We ran r²SCAN on CaZr4Ir5 (P4/mmm) and found that its unscreened plasma energy of free electrons is 4.74 eV, its least unscreened plasma energy over polarisations is 3.97 eV, its lowest plasmon is 13.61 eV, its plasmonic quality −ε1/ε2 at 633 nm is 0.23, its sunlight absorbed by an opaque piece is 41 % and its daylight through a 10 nm film is 39 %.
We ran r²SCAN on Sc5Pd2Bi (I4/mcm) and found that its unscreened plasma energy of free electrons is 1.82 eV, its least unscreened plasma energy over polarisations is 1.64 eV, its lowest plasmon is 13.30 eV, its plasmonic quality −ε1/ε2 at 633 nm is 0.15, its sunlight absorbed by an opaque piece is 47 % and its daylight through a 10 nm film is 41 %.
When η-Ti3N2 (R-3m) is calculated with r²SCAN, the unscreened plasma energy of free electrons is 2.83 eV, the least unscreened plasma energy over polarisations is 2.53 eV, the lowest plasmon is 13.21 eV, the plasmonic quality −ε1/ε2 at 633 nm is 0.10, the sunlight absorbed by an opaque piece is 41 % and the daylight through a 10 nm film is 24 %.
When orthorhombic Sc<sub>5</sub>Au<sub>2</sub>Si<sub>2</sub> (Cmce, no. 64) is calculated with r²SCAN, the unscreened plasma energy of free electrons is 2.56 eV, the least unscreened plasma energy over polarisations is 1.50 eV, the lowest plasmon is 14.23 eV, the plasmonic quality −ε1/ε2 at 633 nm is 0.02, the sunlight absorbed by an opaque piece is 45 % and the daylight through a 10 nm film is 32 %.
When monoclinic Zr<sub>6</sub>B<sub>2</sub>CS<sub>3</sub> (C2/m, no. 12) is calculated with r²SCAN, the unscreened plasma energy of free electrons is 4.21 eV, the least unscreened plasma energy over polarisations is 2.44 eV, the lowest plasmon is 19.86 eV, the sunlight absorbed by an opaque piece is 51 %, the daylight through a 10 nm film is 36 % and the width of hyperbolic range is 0.71 eV.
When ZnGa6Al2 (P-6m2) is calculated with r²SCAN, the unscreened plasma energy of free electrons is 10.67 eV, the least unscreened plasma energy over polarisations is 10.61 eV, the lowest plasmon is 14.02 eV, the plasmonic quality −ε1/ε2 at 633 nm is 4.4, the sunlight absorbed by an opaque piece is 5 % and the daylight through a 10 nm film is 9 %.
We ran r²SCAN on tetragonal iron monoboride (FeB) (I4<sub>1</sub>/amd, no. 141) and found that its unscreened plasma energy of free electrons is 4.39 eV, its least unscreened plasma energy over polarisations is 3.15 eV, its lowest plasmon is 10.78 eV, its sunlight absorbed by an opaque piece is 43 %, its daylight through a 10 nm film is 27 % and its width of hyperbolic range is 0.00 eV.
We ran r²SCAN on monoclinic SrPd<sub>9</sub>Ga<sub>3</sub> (C2/m, no. 12) and found that its unscreened plasma energy of free electrons is 3.95 eV, its least unscreened plasma energy over polarisations is 3.74 eV, its plasmonic quality −ε1/ε2 at 633 nm is 0.22, its sunlight absorbed by an opaque piece is 39 %, its daylight through a 10 nm film is 25 % and its width of hyperbolic range is 0.00 eV.
We ran r²SCAN on Sc2C (P-3m1) and found that its unscreened plasma energy of free electrons is 1.70 eV, its least unscreened plasma energy over polarisations is 1.37 eV, its lowest plasmon is 12.55 eV, its sunlight absorbed by an opaque piece is 62 %, its daylight through a 10 nm film is 47 % and its width of hyperbolic range is 0.00 eV.
When monoclinic Ge<sub>5</sub>Se<sub>6</sub> (C2/m, no. 12) is calculated with r²SCAN, the unscreened plasma energy of free electrons is 2.92 eV, the least unscreened plasma energy over polarisations is 2.73 eV, the lowest plasmon is 18.30 eV, the sunlight absorbed by an opaque piece is 48 %, the daylight through a 10 nm film is 15 % and the width of hyperbolic range is 0.00 eV.
We ran r²SCAN on Y2Ir3PtGe4 (P-4m2) and found that its unscreened plasma energy of free electrons is 3.93 eV, its least unscreened plasma energy over polarisations is 2.10 eV, its lowest plasmon is 18.89 eV, its plasmonic quality −ε1/ε2 at 633 nm is 0.30, its sunlight absorbed by an opaque piece is 43 % and its daylight through a 10 nm film is 35 %.
We ran r²SCAN on monoclinic Y<sub>2</sub>PtSi (P2<sub>1</sub>/m, no. 11) and found that its unscreened plasma energy of free electrons is 2.31 eV, its least unscreened plasma energy over polarisations is 1.11 eV, its lowest plasmon is 14.14 eV, its plasmonic quality −ε1/ε2 at 633 nm is 0.07, its sunlight absorbed by an opaque piece is 47 % and its daylight through a 10 nm film is 31 %.
When ZrTi6Bi6 (P6/mmm) is calculated with r²SCAN, the unscreened plasma energy of free electrons is 2.83 eV, the lowest plasmon is 17.06 eV, the sunlight absorbed by an opaque piece is 45 %, the daylight through a 10 nm film is 22 %, the width of hyperbolic range is 0.00 eV and the mean interband ε2 from 800 to 2500 nm is 38.
When tetragonal Sr<sub>2</sub>CuGa<sub>3</sub>Al<sub>4</sub> (P-4m2, no. 115) is calculated with r²SCAN, the unscreened plasma energy of free electrons is 4.23 eV, the least unscreened plasma energy over polarisations is 2.24 eV, the lowest plasmon is 13.07 eV, the sunlight absorbed by an opaque piece is 42 %, the daylight through a 10 nm film is 18 % and the width of hyperbolic range is 0.00 eV.
When tetragonal Zr<sub>5</sub>Zn<sub>4</sub>Si<sub>4</sub> (I4/m, no. 87) is calculated with r²SCAN, the unscreened plasma energy of free electrons is 2.71 eV, the least unscreened plasma energy over polarisations is 2.53 eV, the lowest plasmon is 17.04 eV, the sunlight absorbed by an opaque piece is 46 %, the daylight through a 10 nm film is 23 % and the width of hyperbolic range is 0.00 eV.
When hexagonal Sr<sub>2</sub>Pd<sub>6</sub>As<sub>3</sub> (P-62m, no. 189) is calculated with r²SCAN, the unscreened plasma energy of free electrons is 2.70 eV, the least unscreened plasma energy over polarisations is 2.50 eV, the lowest plasmon is 11.86 eV, the sunlight absorbed by an opaque piece is 46 %, the daylight through a 10 nm film is 27 % and the width of hyperbolic range is 0.00 eV.
When cubic TiTaCrMn (F-43m, no. 216) is calculated with r²SCAN, the unscreened plasma energy of free electrons is 5.50 eV, the lowest plasmon is 10.51 eV, the sunlight absorbed by an opaque piece is 45 %, the daylight through a 10 nm film is 16 % and the mean interband ε2 from 800 to 2500 nm is 15.
When hexagonal Pa<sub>2</sub>ScB<sub>6</sub>C<sub>3</sub> (P6/mmm, no. 191) is calculated with r²SCAN, the unscreened plasma energy of free electrons is 3.46 eV, the least unscreened plasma energy over polarisations is 3.21 eV, the lowest plasmon is 7.99 eV, the sunlight absorbed by an opaque piece is 50 %, the daylight through a 10 nm film is 31 % and the width of hyperbolic range is 0.00 eV.
When hexagonal Ta<sub>3</sub>GeB<sub>2</sub> (P6<sub>3</sub>/mmc, no. 194) is calculated with r²SCAN, the unscreened plasma energy of free electrons is 4.69 eV, the least unscreened plasma energy over polarisations is 4.20 eV, the lowest plasmon is 21.02 eV, the sunlight absorbed by an opaque piece is 46 %, the daylight through a 10 nm film is 22 % and the width of hyperbolic range is 0.00 eV.
We ran r²SCAN on Co2Pd (I4/mmm) and found that its unscreened plasma energy of free electrons is 6.25 eV, its least unscreened plasma energy over polarisations is 6.09 eV, its plasmonic quality −ε1/ε2 at 633 nm is 0.57, its sunlight absorbed by an opaque piece is 31 %, its daylight through a 10 nm film is 22 % and its width of hyperbolic range is 0.00 eV.
When tetragonal Ti<sub>2</sub>NiAl (I4/mmm, no. 139) is calculated with r²SCAN, the unscreened plasma energy of free electrons is 2.78 eV, the least unscreened plasma energy over polarisations is 1.98 eV, the lowest plasmon is 16.71 eV, the sunlight absorbed by an opaque piece is 44 %, the daylight through a 10 nm film is 23 % and the width of hyperbolic range is 0.00 eV.
We ran r²SCAN on BaIr4Ge6 (I-42m) and found that its unscreened plasma energy of free electrons is 2.83 eV, its least unscreened plasma energy over polarisations is 0.98 eV, its lowest plasmon is 17.24 eV, its sunlight absorbed by an opaque piece is 55 %, its daylight through a 10 nm film is 24 % and its width of hyperbolic range is 0.15 eV.
We ran r²SCAN on orthorhombic Nb<sub>2</sub>Al<sub>3</sub> (Fdd2, no. 43) and found that its unscreened plasma energy of free electrons is 3.32 eV, its least unscreened plasma energy over polarisations is 3.18 eV, its lowest plasmon is 18.03 eV, its sunlight absorbed by an opaque piece is 47 %, its daylight through a 10 nm film is 24 % and its width of hyperbolic range is 0.00 eV.
We ran r²SCAN on La2Pt3As (Fmmm) and found that its unscreened plasma energy of free electrons is 1.93 eV, its least unscreened plasma energy over polarisations is 1.83 eV, its lowest plasmon is 12.71 eV, its sunlight absorbed by an opaque piece is 47 %, its daylight through a 10 nm film is 28 % and its width of hyperbolic range is 0.00 eV.